First-principles data

Formula; Symmetry; Functional; N(E) within ~0.4 eV of EF [states/eV per atom]
GeP2; Pa-3; DFT (LDA); 0.236